[r2SCAN+SOC] TiTaW2Co12 (Amm2): density of states within about 0.4 eV of the Fermi level = 0.772 states/eV per atom
[r²SCAN] IrCoSb₂O₈ (P1̄): density = 7.719 g/cm³, mean distance to the nearest neighbour = 1.919 Å, lattice constant a = 4.556 Å, lattice constant b = 5.288 Å, lattice constant c = 5.971 Å, mean distance from Ir to its 6 nearest neighbours = 1.960 Å